Simulation summary

formula & space group & theory & remark & E$_{mix}$ (ref. Y$_{3}$Sc$_{4}$N$_{7}$ and Al$_{3}$Sc$_{4}$N$_{7}$, both C2/m) [meV per atom] \\
\hline
YAl$_{2}$Sc$_{4}$N$_{7}$ & #12 & TPSS & doubtful: it includes the strain energy of another functional's geometry & 74.84 \\